DFT results

When MgBeF4 (Pmn2_1) is calculated with DFT-PBE, the energy of formation is -3.33 eV/atom.
When VRe (Pm-3m) is calculated with DFT-r2SCAN, the energy of formation is -0.44 eV/atom.
We ran DFT-PBE on HoAu4 (Pnma) and found that its energy of formation is -0.59 eV/atom.
We ran DFT-PBE on BaLaScO4 (Aem2) and found that its energy of formation is -3.23 eV/atom.
We ran DFT-r2SCAN on CsSnF5 (C2/m) and found that its energy of formation is -2.88 eV/atom.
We ran r2SCAN+rVV10 on RbRu2O5(OH) (Cm) and found that its energy of formation is -1.24 eV/atom.
When KBaMnIO6 (F-43m) is calculated with r2SCAN+U, the energy of formation is -1.75 eV/atom.
When (S2F3)(AsF6) (P2_1) is calculated with r2SCAN+D4, the energy of formation is -1.83 eV/atom.